Calculated properties

Q: What does DD-RSH-CAM + a hydrogenic model with r²SCAN's band mass give for an Ag interstitial in ordered Mg0.25Zn0.75Se (P-43m, no. 215) (alloy with ordered site occupancies) (remark: a lower state may be missing; less sure for a partly filled d or f shell; this method missed its lab check)?
A: The donor level (+/0) above Ev is 3.34 eV and the donor level (+/0) below Ec is 0.03 eV.

Task: estimate the PBEsol at r²SCAN's lattice result for an Al substitutional on Hf in ordered Hf0.5Zr0.5O2 (Pc, no. 7) (orthorhombic (polar), alternately stacked (001) planes of Hf and Zr, defect charge -1, C1 point symmetry).
Answer: ⟨d(Al–O)⟩ (defect Al, 3 neighbors, 96-site cell, 1 k-point) 1.937 angstrom

Task: estimate the HSE06 on r²SCAN geometries result for an O atom (of a hydroxyl; neighbours Ga at 1.93 Å (which has 6 O), In at 2.08 Å (5 O); H at 1.011 Å; 1.01 Å from the defect) at an O vacancy holding two H (charge +2; as one H on metal and a hydroxyl; the missing O was bonded to 2 In and 2 Ga; nearest metals Ga at 1.8 Å, Ga at 1.9 Å, In at 2.7 Å, In at 3.2 Å and Ga at 3.5 Å) in a-InGaO (In:Ga = 2:1) (remark: such values missed their lab check; a learned potential made the glass; includes a lasting rearrangement of the glass).
Answer: ¹⁷O quadrupolar coupling constant C_Q 6.09 MHz and quadrupolar asymmetry parameter ηQ 0.27

Q: What does r²SCAN give for an In atom (with a share of the trapped electrons; neighbours O at 2.16, 2.17, 2.22, 2.26 and 2.30 Å; nearest metal In at 3.03 Å; 1.9 Å from the defect) at an O vacancy with one H 2.4 Å away (charge -1; as H on metal; the missing O was bonded to 3 In and 1 Ga; the metals nearest to the vacant site are Ga at 1.4 Å, In at 1.9 Å, In at 2.1 Å, In at 2.5 Å and Ga at 3.4 Å) in amorphous-phase InGaZnO4 (remark: such values missed their lab check, which had only other elements; a learned potential made the glass; it may ionize in a larger cell; metals trap two of the electrons, and in HSE06 such forms are almost never as stable as charge +1; the sign means little, as η is near 1)?
A: The ¹¹⁵In NQCC (C_Q) is -79 MHz and the quadrupolar asymmetry parameter ηQ is 0.95.

Q: What does r²SCAN on HSE06 geometries give for a Rh substitutional on Al in sapphire (Al2O3) (charge -2, spin 1, about C3 symmetry, nucleus: Rh with 6 O at 2.13 to 2.27 Å, part of the defect and with the most spin) (remark: transition-metal guests' couplings missed their lab check; the orbital term is left out, and may be large)?
A: The Fermi contact hyperfine coupling of ¹⁰³Rh is 82.9 MHz and the anisotropic ¹⁰³Rh hyperfine constant b (A∥ = a + 2b) is 1.29 MHz.

Task: estimate the r²SCAN result for substitutional Cl on the Co sublattice at the B20 CoSi(001)/Ru(0001) coincidence interface (Γ = 1/0.96 atoms/nm², 5:15 interface supercell, twisted by 11.6°, Ru lattice strained 2.5% and -1.4%) (remark: this method missed its lab check; an idealized interface, with no sites tried inside the Ru; r2SCAN probably overstates its magnetism; may not be fully relaxed; the host has moments that may be an artifact; the interface was relaxed in a higher electronic state; the conductor would break within itself first).
Answer: Rice-Wang change in work of separation per solute atom, solute on the Ru fracture surface (negative if embrittling) -5.09 eV and areal change in interface separation energy caused by the solute, solute left on the Ru surface -0.85 J m⁻²

Task: estimate the r²SCAN on HSE06 geometries result for the complex formed by a Sn substitutional on Hf and a W substitutional on Hf in monoclinic HfO2 (P2_1/c, no. 14) (charge -1, spin 1/2, about C1 symmetry, nucleus: O with 1 W at 2.12 Å, 2 Hf at 2.14 to 2.21 Å and 1 Sn at 2.38 Å, 2.12 Å from the atom with the most spin) (remark: this charge is never the stable one; may be spin-contaminated; in a test radical the isotropic part was over 25% off the all-electron value).
Answer: ¹⁷O hyperfine coupling (Axx + Ayy + Azz)/3 46.0 MHz and anisotropic ¹⁷O hyperfine coupling constant b (A∥ = a + 2b) 8.34 MHz

Q: What does ωB97M-V/SMD//B3LYP-D4 give for OH⁻-mediated Ti–O bond scission in the TiO2 model cluster Ti(OH)3-OTi(OH)3 in water (no extra explicit waters, [etchant] = 1 mol/L, by hydrolysis) (remark: this method missed its lab check; includes the metal's uptake of water; the metal may hold too few waters; with so few waters the separated reactants lie too high, so the etchant seems too reactive; forms with a further bridge, which can be much lower, were left out)?
A: The ΔGRC relative to isolated reactants (T = 25 °C) is -89.9 kJ/mol, the relative Gibbs free energy of the Ti–O cleavage TS at 25 °C (separated reactants = 0) is -58.6 kJ/mol and the product-complex free energy at 25 °C, referenced to the free reactants is -68.3 kJ/mol.

Task: estimate the r²SCAN ΔSCF on r²SCAN+rVV10 geometries result for a C atom (in C14H18Ru; bonded to 3 H and C; one of 2 alike) of reacted Ru(EtCp)2 (rearranged) on bare Ru(0001) (coverage 0.99 per nm²) (remark: not checked against measurements; other products may be lower).
Answer: initial-state part of the C 1s shift (relative to C bonded to 3 H and C in gaseous Ru(EtCp)2, after adding the adsorbate-free surface's work function) 1.48 eV

Task: estimate the rev-vdW-DF2//r²SCAN+rVV10 result for the reaction Al(CH3)3(g) + H* → Al(CH3)2* + CH4(g) (exchange with a surface group; the molecule's C atom bonds to the surface group's H atom, and the rest of the molecule stays on the surface) at a surface In atom on InN (0001) face covered with adsorbed hydrogen (three-quarters of the surface atoms H-terminated, A = 1.30 nm² per cell) (remark: not checked against measurements; a carrier lies partly on the slab's underside; the barrier may be largely the molecule's release from another site; the product isn't quite the equation's).
Answer: reverse activation energy from the adsorbed products 1.69 eV

Q: What does a mean-field microkinetic model on rev-vdW-DF2 (worse than guessing on published processes) give for the Ni(CO)4/Al(CH3CH(CH2)CH3)3 thermal ALD process for NiAl on Al/Ni-terminated NiAl(110) (doses: 10 Pa for 2 s then 100 Pa for 10 s, with 5 s purges) (remark: this model missed its lab check; growth from the precursor alone may be false; the model has no sink for the precursor's carbon, so any that stays limits growth; unlimited, CVD-like growth from an endless supply of gas, off the film's composition, with solid C favoured)?
A: The net per-cycle Ni growth at 100 °C is 15 atoms/nm², the net per-cycle Al growth at 300 °C is 12 atoms/nm², the net per-cycle Ni growth at 300 °C is 34000 atoms/nm², the net per-cycle Al growth at 400 °C is 710 atoms/nm² and the net per-cycle Ni growth at 400 °C is 6000 atoms/nm².

Q: What does r²SCAN+rVV10 give for a gain peak (mostly the symmetric C-H stretch of CH2 bonded to C and N) in the infrared difference spectrum (after less before, reacting groups only, field normal to the surface, 20 cm-1 line width) of the step N-Hf(NH2)(NEtMe)2* + NH3 → N-Hf(NH2)2(NEtMe)* + HNEtMe (earlier: Hf(NEtMe)4 binds at N-H and loses NEtMe as HNEtMe, then NH3 replaces the grafted group's NEtMe with NH2, releasing HNEtMe) on (0001) face of beta-Si3N4 carrying 6.0 NH2 sites and 6.0 NH sites per nm² (1.5 nm² surface cell) (remark: not checked against measurements; the product may have lower forms)?
A: The height-matched single-line IR intensity gained per simulation cell is 13 km/mol.